| Compound | Symmetry | Functional | Result |
|---|---|---|---|
| OsNi3La2Si4 | P-4m2, #115 | DFT (r2SCAN) | resistivity–mean free path product along the worst axis 92.6 ×10⁻¹⁶ Ω m² |
| Ni2CaGeP | I4mm, #107 | DFT (r2SCAN) | resistivity–mean free path product along the worst axis 11.4 ×10⁻¹⁶ Ω m² |
| Pt3Sc4Ge | R-3m, #166 | DFT (r2SCAN) | resistivity–mean free path product along the worst axis 14.5 ×10⁻¹⁶ Ω m² |
| K4Pa3PuTe8 | R-3m | r2SCAN+rVV10 | resistivity–mean free path product along the worst axis 321 ×10⁻¹⁶ Ω m²; transport spin polarization 100 % |
| Ga3InSr | Cmcm, #63 | DFT (r2SCAN) | resistivity–mean free path product along the worst axis 54.7 ×10⁻¹⁶ Ω m² |
| Ga2LaCa | P4/mmm, #123 | DFT (r2SCAN) | resistivity–mean free path product along the worst axis 16.4 ×10⁻¹⁶ Ω m² |
| Ni3CoCr2 | P2/c, #13 | DFT (r2SCAN) | resistivity–mean free path product along the worst axis 24.2 ×10⁻¹⁶ Ω m² |
| Ba6Bi2IBr3 | C2/m | r2SCAN+rVV10 | resistivity–mean free path product along the worst axis 49.8 ×10⁻¹⁶ Ω m² |